When a Si atom (in a molecule with no bond to the surface; bonded to 3 O and C) of intact adsorbed Si(nPr)(OMe)3 on amorphous SiO₂ surface with Si-CH₃ species at an areal density of 4.1 nm⁻² (coverage 0.69 per nm²) is calculated with HSE06 ΔSCF on r2SCAN+rVV10 geometries (remark: not checked against measurements; one small patch, and a learned potential made the glass), the core-level Si 2p3/2 binding-energy shift (relative to Si bonded to 3 O and C in gaseous Si(nPr)(OMe)3) is -0.70 eV.
We ran DFT (r2SCAN) on an In atom (bonded to 5 O; 3.38 Å from the defect) at interstitial H (charge -1; as H on metal; nearest metals Zn at 1.6 Å, Zn at 1.7 Å, In at 3.2 Å, In at 3.4 Å and Zn at 3.4 Å) in amorphous InGaZnO4 of low density (5.53 g/cm³) (remark: not checked against measurements; a learned potential made the glass; usually not the lowest form at this charge; without the cell's charged background, about 0.2 eV higher per unit of positive charge; with the core hole its sign may differ) and found that its initial-state In 1s core-level binding energy shift relative to the In average in the defect-free film is 0.10 eV and its initial-state In 1s core-level shift (CLS) from the same atom's binding energy in the pristine structure is 0.09 eV.
When hydrogenation of the surface acac ligand to Hacac* by N₂H₄*, leaving NH₂NH*, on Ru(10-11) (Hacac: acetylacetone (enol), acac: acetylacetonate) is calculated with r2SCAN+rVV10//rev-vdW-DF2 (remark: not checked against measurements), the energy change of the surface reaction, each species adsorbed on its own is 0.02 eV.